Calculated properties

CsAgZrF6 [P312]
functional: HSE
theoretical largest spacing between adjacent energy levels near the Fermi level: 5.511 eV
theoretical energy of the lowest unoccupied state relative to the highest occupied state: 5.511 eV

HfNbN2 [Pbcm], neutral N vacancy (next to 4 Hf and 2 Nb), 32-atom cell
functional: HSE
density of states within about 0.4 eV of the Fermi energy: 0.243 states/eV per atom

ordered Ge0.5Si2.5C [P3m1], C-site S (next to 4 Si), 1 in 8
functional: GFN1-xTB (tight binding)
remark: doubtful: the cell, or its vacuum, may be too small for this result
density of states within about 0.4 eV of the Fermi energy: 0.092 states/eV per atom

NiBi2F8, 2D slab
functional: LDA+U
largest on-site spin moment: 1.757 μ_B

Ti2SnS6 [P-31m]
functional: rev-vdW-DF2
density of states within about 0.4 eV of the Fermi energy: 0.231 states/eV per atom
highest phonon frequency at q = 0 for the cell used in the calculation: 353.4 cm-1
mixing energy relative to SnS2 and TiS2 in the P-3m1 structure: 75.45 meV/atom

orthorhombic zinc silicon nitride, Zn-site In, 1 in 8
functional: r²SCAN
ΔE_sub: 3.2 eV

SrPd3Si [P4/nmm], neutral Sr vacancy, 40-atom cell, from the pure elements
functional: OFR2
remark: doubtful: it includes the strain energy of another functional's geometry
energy of formation: 4.3 eV

Cu2SbTe3 [Cc], Cu-site Co (site 1 of 2), 1 in 12
functional: SOGGA11
density of states within about 0.4 eV of the Fermi energy: 0.488 states/eV per atom

marcasite-type nickel diselenide(001) surface, 9.1 Å film
functional: vdW-DF-cx
remark: doubtful: it includes the strain energy of another functional's geometry
surface formation energy: 0.8 J/m2

CsRb3Cd2Sn2 [Pm]
functional: HSE
remark: doubtful: it includes the strain energy of another functional's geometry
formation enthalpy: -0.2 eV atom⁻¹

Hf3Au2CuAl3 [P-62m]
functional: DFT-LDA
remark: doubtful: it includes the strain energy of another functional's geometry
formation enthalpy: -0.5 eV atom⁻¹

Be2Cu4SiGeSe8 [Imm2]
functional: GGA-PBEsol
density of states within about 0.4 eV of the Fermi energy: 0.264 states/eV per atom
mixing energy relative to BeCu2SiSe4 and BeCu2GeSe4 in the Amm2 structure: -1.159 meV/atom